According to r2SCAN+rVV10, orthorhombic Cu2HgSiTe2Se2(001) surface (Fmm2, #42) has a surface energy σ of 0.5 J/m².
According to r²SCAN, the (010) surface of Ba2Zn(PO4)2 (P21/c) has a surface energy σ of 0.5 J/m².
At the r²SCAN level, tetragonal BaCu9Si4(112) surface (I4/mcm, #140) shows a surface energy σ of 1.4 J/m².
At the r²SCAN level, monoclinic ordered Sr0.25Ca0.75SnO3(100) surface (Pm, #6) shows a surface energy σ of 1.4 J/m².